Calculated properties

[rev-vdW-DF2] BHN(C(CH3)(NCH3))(CH3)* → Me-amd* + BH* on the Cu(111) surface, Me-amd: N,N'-dimethylacetamidinate (remark: this method missed its lab check): energy barrier for the surface reaction from the adsorbed initial state = 1.13 eV
[RPBE//rev-vdW-DF2] dissociation step *MoO(OH)Br2 → *MoOBr2 + *OH on the (110) facet of Mo (remark: further bonds break past the saddle): energy barrier for the surface reaction from the adsorbed initial state = 0.88 eV
[optB88-vdW//rev-vdW-DF2] Cl transfer to the surface, SiCl3OC(CH3)(CHC(CH3)(O))* → SiCl2OC(CH3)(CHC(CH3)(O))* + Cl*, on Ni/Si-terminated NiSi(111) (remark: the same calculation in rev-vdW-DF2 missed its lab check; a lower, chelated state may have been missed; the saddle is mainly another motion than the bond's breaking): energy barrier for the surface reaction from the adsorbed initial state = 1.03 eV
[RPBE//rev-vdW-DF2] the reaction SiClN(C(CH3)(NCH(CH3)2))(CH(CH3)2)* → SiN(C(CH3)(NCH(CH3)2))(CH(CH3)2)* + Cl* on Si-terminated CoSi2(111) (remark: the saddle is mainly another motion than the bond's breaking): energy barrier for the surface reaction from the adsorbed initial state = 0.78 eV
[rev-vdW-DF2] AlHCl2* → AlHCl* + Cl* on Al/Ir-terminated IrAl(110) (remark: this method missed its lab check; a bond is so stretched that an adsorbate may be little more than its pieces): energy barrier for the surface reaction from the adsorbed initial state = 0.34 eV
[r2SCAN+rVV10//rev-vdW-DF2] loss of one Br atom from adsorbed SiBrCl2 to the surface, forming SiCl2* and Br*, on Si-terminated MoSi2(112) in the tetragonal phase (remark: the same calculation in rev-vdW-DF2 missed its lab check): energy barrier for the surface reaction from the adsorbed initial state = 0.24 eV
[r2SCAN+rVV10//rev-vdW-DF2] RhF3* → RhF2* + F* on Al/Rh-terminated RhAl(110) (remark: the same calculation in rev-vdW-DF2 missed its lab check): energy barrier for the surface reaction from the adsorbed initial state = 0.30 eV
[RPBE//rev-vdW-DF2] the reaction SiHN(CH3)2* → SiN(CH3)2* + H* on Si-terminated IrSi(011) (axes b < a < c) (remark: the saddle has no imaginary mode on a rigid slab): energy barrier for the surface reaction from the adsorbed initial state = 0.74 eV
[RPBE//rev-vdW-DF2] hydrogen transfer from adsorbed CCHC to the Si-terminated TiSi(210) surface (b < c < a setting) to form adsorbed CCC: energy barrier for the surface reaction from the adsorbed initial state = 1.66 eV
[r2SCAN+rVV10//rev-vdW-DF2] elementary step cyclo[C(CCH2)CCHCHCH]* → cyclo[C(CCH)CCHCHCH]* + H* on the Al/Ni-terminated NiAl(110) surface (remark: the same calculation in rev-vdW-DF2 missed its lab check): energy barrier for the surface reaction from the adsorbed initial state = 1.03 eV
[r2SCAN+rVV10//rev-vdW-DF2] surface reaction RuO(CH2CHCH2)_ads → Ru(CH2CHCH2)_ads + O_ads on single-crystal Ru(0001) (remark: the same calculation in rev-vdW-DF2 missed its lab check): energy barrier for the surface reaction from the adsorbed initial state = 0.43 eV
[r2SCAN+rVV10//rev-vdW-DF2] step c-[CH2CH2CHCHCH](ad) → CpH(ad) + H(ad) on the (111) facet of Pt (remark: the same calculation in rev-vdW-DF2 missed its lab check): energy barrier for the surface reaction from the adsorbed initial state = 0.66 eV